Computed values

| formula | symmetry | method | result |
|---|---|---|---|
| Sc3In7 | C2/m | r2SCAN meta-GGA | elastic constant (C11) 115 GPa; elastic constant (C12) 41.1 GPa; elastic constant (C13) 38.2 GPa; elastic constant (C22) 113 GPa; elastic constant (C23) 47.3 GPa; elastic constant (C33) 126 GPa |
| Sb16Se3 | R-3m | r2SCAN+rVV10 | mean Bader basin volume (Sb) 29.9 Å³; mean Bader basin volume (Se) 29.2 Å³ |